Calculated properties

SCAN run on RbNaO (space group P4/nmm), (100) surface, 10.1 Å film (remark: doubtful: it includes the strain energy of another functional's geometry) finished: specific surface energy = 0.48 J/m²
r2SCAN+SOC run on W3P (space group I-42m) finished: DOS within ~0.4 eV of EF = 0.576 states/eV per atom
GGA-PBEsol run on V5RhPt4 (space group P4/mmm) finished: calculated electronic band gap = 0.00 eV
r²SCAN run on Cs2TeI4 (space group I4/mmm), bismuth at the tellurium position (Bi_Te), sublattice concentration 1/4 finished: substitution energy = -0.47 eV